First-principles data

* PdNi3Ge2Si2 [Pm]: SevenNet-l3i5 (machine-learned potential) incompressibility 144 GPa
* Be12Zr [I4/mmm]: PET-OMat-S (machine-learned potential) incompressibility 118 GPa
* CrMnTe2 [Pnnm]: PET-OMat-S (machine-learned potential) incompressibility 42 GPa
* cubic SrSnO3 [Pm-3m]: GGA-PBE incompressibility 142 GPa